* amorphous Al2O3 with 7.2 OH groups/nm², surface Al atom (bonded to 4 O, and to O of the adsorbate; 1.8 Å below the adsorbate-free surface's top heavy atom) beside reacted CF3COOH (split into C2F3O2 (on Al) and H (on O)), adsorbate coverage of 0.90 per nm²: HSE06 ΔSCF on r2SCAN+rVV10 geometries (remark: its lab check passed, but had no case like this; one small patch, and a learned potential made the glass; the surface is metastable, as it has a lower form; other products may be lower) core-level Al 2p3/2 binding-energy shift (relative to the substrate's own line) 0.51 eV
* AgMo6Se8 [R-3], at the r2SCAN equilibrium geometry: GGA-PBEsol mean Fermi velocity 1.66 ×10⁵ m/s
* amorphous TiO2 with 4.1 OH/nm², reaction O-H* + Mo(NMe2)4 → O-Mo(NMe2)3* + HNMe2 (Mo(NMe2)4 = tetrakis(dimethylamido)molybdenum), surface cell area 1.46 nm², p = 10 Pa: transition-state theory on HSE06-D3(BJ)//r2SCAN+rVV10 (remark: r2SCAN+rVV10 missed its lab check on sticking probabilities; a lower path may exist; an electron probably moves on adsorption; one patch of a glass that a learned potential made) Arrhenius activation energy of the reaction from the adsorbed state (250 °C) 0.88 eV, log10 of the rate constant of the reaction from the adsorbed state in s⁻¹ (250 °C) 3.8
* 4-layer stack of BN in Ab Bc Ab Ba stacking, site letters run upward through the stack, cations lowercase and anions uppercase: optB86b-vdW (remark: not checked against measurements) lattice constant (fixed at the lone layer's) 2.510 Å, interlayer binding energy (per interface) 25.29 meV/Å², electrostatic potential step (vacuum above minus below) -3.8 mV, out-of-plane 2D polarization (positive upward) -0.034 pC/m
* α-quartz SiO2, C_O-H_i pair, charge -1, C1 symmetry, atom: the defect's C, with 1 H and 2 Si as neighbours: r²SCAN on-site force constant (stiffest axis, with all other atoms held) 52.3 eV/Å², on-site force constant (middle axis, with all other atoms held) 46.9 eV/Å², on-site force constant (softest axis, with all other atoms held) 6.17 eV/Å²
* CH2C(O)CHCO(a) → CH2C(CH)O(a) + CO(a) on the nickel (111) surface: r2SCAN+rVV10//rev-vdW-DF2 (remark: not checked against measurements) reaction energy (each species adsorbed separately) -0.12 eV
* diamond cubic Si [Fd-3m], vacancy of Si, in its lowest form at each charge: HSE transition level above the valence band top at a hydrostatic volume change of +1.5% (+2/+1) 0.131 eV
* gaseous HfI(NMe2)2⁻, singlet, anion of: bis(dimethylamido)iodohafnium: ωB97X-D3(BJ) Hirshfeld charge on the Hf atom 0.10 e, Hirshfeld charge on the I atom -0.40 e, Hirshfeld charge on each dimethylamido ligand -0.34 e
* gas-phase silylation Rh(acac)(cod) + SiH4 → Rh(SiH3)(cod) + Hacac, Hacac: acetylacetone (enol), acac: acetylacetonate, cod: 1,5-cyclooctadiene: r2SCAN-D4//ωB97X-D3(BJ) (remark: not checked against measurements) reaction enthalpy at 298 K 148.0 kJ/mol
* amorphous InGaZnO4 of low density (5.24 g/cm³), O atom (bonded to 3 Ga; 3.75 Å from the defect) at interstitial H (charge -1; as a hydroxyl; nearest metals Zn at 2.4 Å, In at 2.6 Å, In at 3.0 Å, Ga at 3.2 Å and Ga at 3.2 Å): HSE06 on r2SCAN geometries (remark: such values missed their lab check; a learned potential made the glass; metals trap two of the electrons, and in HSE06 such forms are almost never as stable as charge +1; includes a lasting rearrangement of the glass) quadrupole coupling C_Q of ¹⁷O 6.61 MHz
* gas-phase dissociation MoCp2Me⁺ → MoCp2⁺ + CH3: ωB97M-V//ωB97X-D3(BJ) (remark: not checked against measurements; a ground state's spin is unsure) dissociation energy at 0 K 1.80 eV
* Ru(cymene)(chd) adsorbed on Ru(10-11), chd: 1,3-cyclohexadiene, cymene: p-cymene: r2SCAN+rVV10//rev-vdW-DF2 (remark: the same calculation in rev-vdW-DF2 missed its lab check) adsorption energy (negative if bound) -2.50 eV, formation energy (against Ru(s), CH4(g) and H2(g)) 15.37 eV